HSE06 predicts that ZrTiNi2Si2 in R3m has an atomic volume of 15 Å³/atom.

r2SCAN+rVV10 gives Pt₄SnS₆Se₄ in P3m1 (at a pressure of 0.5 GPa) an atomic volume of 20 Å³/atom.

PBEsol predicts that MgZn₂HgSe₄ in C2 has an atomic volume of 25 Å³/atom.

HSE06 predicts that W₃Co₂Al₃ in P-62m has an atomic volume of 14 Å³/atom.